First-principles data

Within PBEsol+DMFT at 600 K, the barium lanthanum manganese oxide Ba2La2Mn4O11 [Cmmm, No. 65] (double counting: following, kelvin: 600) is found to have a relative spectral weight of the magnetic ions at the poorer edge of that gap of 65 %.

the iron niobium vanadium oxide FeNbV2O8 [Imm2, No. 44] (double counting: following, kelvin: 600) was studied in PBEsol+DMFT at 600 K, where its relative spectral weight of the magnetic ions at the poorer edge of that gap equals 76 %.

Within PBEsol+DMFT at 600 K, Li2NiAlO4 [P2/m] is found to have a relative spectral weight of the magnetic ions at the poorer edge of that gap of 1 %.

LiFeTeBr [P4/nmm, No. 129] (kelvin: 600) was studied in PBEsol+DMFT at 600 K, where its relative spectral weight of the magnetic ions at the poorer edge of that gap equals 85 %.

the cadmium manganese gallium sulfide CdMnGa4S8 [P-4, No. 81] (double counting: following, kelvin: 600) was studied in PBEsol+DMFT at 600 K, where its relative spectral weight of the magnetic ions at the poorer edge of that gap equals 5 %.

Within PBEsol+DMFT at 600 K, potassium manganese trichloride [Pnma, No. 62] (double counting: following, kelvin: 600) is found to have a relative spectral weight of the magnetic ions at the poorer edge of that gap of 0.0 %.

nickel(II) chromite [Imma, No. 74] was studied in PBEsol+DMFT at 600 K, where its relative spectral weight of the magnetic ions at the poorer edge of that gap equals 68 %.

Within PBEsol+DMFT at 600 K, the lithium nickel aluminum oxide Li3Ni2AlO6 [C2/m, No. 12] (double counting: following, kelvin: 600) is found to have a relative spectral weight of the magnetic ions at the poorer edge of that gap of 46 %.

the cesium manganese telluride Cs2Mn3Te4 [Ibam, No. 72] (double counting: following, kelvin: 600) was studied in PBEsol+DMFT at 600 K, where its relative spectral weight of the magnetic ions at the poorer edge of that gap equals 21 %.

sodium nickel dioxide [Cmcm, No. 63] (double counting: following, kelvin: 600) was studied in PBEsol+DMFT at 600 K, where its relative spectral weight of the magnetic ions at the poorer edge of that gap equals 52 %.

Within PBEsol+DMFT at 600 K, RbLiFeTe2 [I-4m2] (kelvin: 600) is found to have a relative spectral weight of the magnetic ions at the poorer edge of that gap of 71 %.

Mn5O8 [C2/m] (double counting: following, kelvin: 600) was studied in PBEsol+DMFT at 600 K, where its relative spectral weight of the magnetic ions at the poorer edge of that gap equals 56 %.

Within PBEsol+DMFT at 600 K, the potassium nickel oxide KNiO2 [C2/m, No. 12] (double counting: following, kelvin: 600) is found to have a relative spectral weight of the magnetic ions at the poorer edge of that gap of 45 %.

Within PBEsol+DMFT at 600 K, tetragonal spinel MnV2O4 [I4_1/a, No. 88] (double counting: following, kelvin: 600) is found to have a relative spectral weight of the magnetic ions at the poorer edge of that gap of 86 %.